Within DFT (PBE), the (001) facet of GeSiO₄ (#14) (7.1 Å slab) is found to have an electron affinity (EA) of 4.2 eV.
Within DFT (PBE), the barium calcium zinc nitride BaCaZnN₂ (#63) (remark: doubtful: the cell and its end members may not have kept one structure) is found to have an alloy formation enthalpy from the I4/mmm parent compounds Ca₂ZnN₂ and Ba₂ZnN₂ of 83.58 meV per atom.
Within optB88-vdW, a neutral Ta vacancy (site 1 of 2) in Ta3NbC4 (Cmmm) (32-atom cell) is found to have a DOS within ~0.4 eV of E_F of 0.309 states/eV per atom.
the niobium telluride Nb₃Te₄ (#176) was studied in DFT (PBEsol), where its DOS within ~0.4 eV of E_F equals 0.435 states/eV per atom.
A sheet of HfSSe (P3m1) (5 layers) was studied in DFT (r2SCAN), where its calculated energy gap equals 0.8 eV.
zinc-blende SiGe was studied in DFT (PBE) (remark: doubtful: it includes the strain energy of another functional's geometry), where its formation enthalpy equals 0.0 eV/atom.
The (010) facet of GaAl₄AsSb₄ (#1) (6.5 Å slab) was studied in DFT (PBE), where its electron affinity (EA) equals 4.8 eV.
Within DFT (PBE), the (112̄0) facet of cadmium zinc sulfide CdZnS₂ (#160) (6.0 Å slab) is found to have an electron affinity (EA) of 4.0 eV.
the titanium tantalum tungsten nitride Ti₂TaWN₂ (#99) was studied in DFT (PBEsol), where its volume per atom equals 12 Å³/atom.
The neutral point defect Liᵢ in zinc monoxide (ZnO) (36-atom supercell, Zn-rich conditions) was studied in revPBE (remark: doubtful: it includes the strain energy of another functional's geometry), where its defect formation enthalpy ΔH_f equals 0.2 eV.
double perovskite Ca₂ZnWO₆ was studied in PET-OMAD-S (machine-learned potential), where its arithmetic mean of the Voigt and Reuss shear moduli equals 61.33 GPa, its Young's modulus (Voigt–Reuss–Hill average) equals 161.7 GPa and its Γ-point frequency of the computational cell's topmost phonon branch equals 803.8 cm^-1.
Within DFT (PBEsol), the (010) surface of SiC (Cm) (5.8 Å film) is found to have an E_vac − E_VBM of 4.8 eV. Experiment gives SiC (phase not stated) an ionisation energy of 6.5 eV (approximate value).
dyscrasite (Ag₃Sb) (#25) was studied in rSCAN, where its DOS within ~0.4 eV of E_F equals 0.293 states/eV per atom.
A (110) film of CdO (about 8 Å thick, with Hg for the outermost Cd) was studied in DFT (PBE), where its vacuum work function equals 5.4 eV.
Y₂ScInGa₂N₆ (#8) was studied in r²SCAN+SOC (remark: doubtful: it includes the strain energy of another functional's geometry), where its formation enthalpy equals -1.0 eV/atom.
Within HSE06+D4, In₂CS (#156) is found to have a calculated minimum direct band gap of 0.469 eV.
Within AM05, Te substituting for I in a sheet of YCI (1 in 8) (remark: doubtful) is found to have a vacuum work function of 4.2 eV.
Ni3PtSi4 (Pm) was studied in DFT (r2SCAN), where its a-axis lattice constant equals 5.226 Å, its lattice parameter b equals 3.413 Å and its unit-cell parameter c equals 5.706 Å.
the tantalum niobium nitride Ta₅NbN₆ (#174) was studied in DFT (PBEsol), where its DOS within ~0.4 eV of E_F equals 0.109 states/eV per atom.
The (10-10) surface of Ti2NbN3 (P-3m1) (7.8 Å film) was studied in DFT (LDA), where its vacuum work function equals 3.9 eV.
Within MACE-MPA-0 (machine-learned potential), SnPb₅Cd₂Se₂Te₆ (#69) is found to have a volume per atom of 32 Å³/atom.
A neutral Ga interstitial in Y2CoGa8 (P4/mmm) (33-atom cell, from the pure elements) was studied in DFT (r2SCAN) (remark: doubtful: it includes the strain energy of another functional's geometry), where its defect formation enthalpy ΔH_f equals 0.5 eV.
Within PET-OMat-S (machine-learned potential), the (001) facet of titanium nickel silicide TiNiSi₂ (#59) (4.8 Å slab) is found to have a surface energy per unit area of 1.0 J m⁻².
The (010) facet of Ga₃AsSb₂ (#44) (19.0 Å slab) was studied in r²SCAN+D4 (remark: doubtful: it includes the strain energy of another functional's geometry), where its surface energy per unit area equals 0.7 J m⁻².
The neutral point defect Vac_Pb in lead titanium tin oxide Pb₂TiSnO₆ (#107) (periodic cell with 30 atoms) was studied in DFT (PBEsol) (remark: doubtful: the moment doesn't fit the electron count, so bands are partly filled on this k-mesh), where its net spin magnetization integrated over the cell equals 1.747 μ_B and its maximum local spin moment equals 0.178 μ_B.
the Sr-Hf-Pb-Bi compound Sr₂Hf₂Pb₂Bi (#9) was studied in AM05, where its calculated energy gap equals 0.0 eV.
Within DFT (PBEsol), the neutral point defect Vac_Nb (next to 4 As and 2 P) in TaNb₃AsP₃ (#25) (32-atom simulation cell, with respect to the elemental phases) is found to have a defect formation enthalpy ΔH_f of 3.9 eV.
The point defect Ge_Sn in copper tin oxide Cu₃Sn₄O₁₂ (#204) (12.5% Ge substitution) was studied in hybrid DFT (HSE06), where its net spin magnetization integrated over the cell equals 2 μ_B and its maximum local spin moment equals 0.356 μ_B.
Within HSE03, Cu₂InGaW₄O₁₆ (#5) is found to have a calculated energy gap of 1.4 eV.
Sn₂Si₃GeC₄ (#156) was studied in DFT (PBEsol) (remark: doubtful: it includes the strain energy of another functional's geometry), where its alloy formation enthalpy from the P3m1 parent compounds Sn₂Si₃C₅ and Sn₂Si₃Ge₅ equals -29.15 meV per atom.
Within DFT (r2SCAN), TaAsO5 (C2/c) is found to have a volumetric mass density of 5.854 g/cm³, an average nearest-neighbor distance of 1.754 Å, an a-axis lattice constant of 7.716 Å, a lattice parameter b of 7.544 Å, a unit-cell parameter c of 7.522 Å and a β (conventional cell) of 119.5 deg.
Within DFT (PBE), Ge substituting for Al (next to 6 Al and 6 Zn) in Zn2Al5 (C2/m) (6.67% Ge) is found to have an a-axis lattice constant of 9.508 Å, a lattice parameter b of 2.870 Å, a unit-cell parameter c of 8.396 Å, an average nearest-neighbor distance at the 12-coordinate dopant site of 2.869 Å and a volumetric strain based on volume per atom of 0.646 %.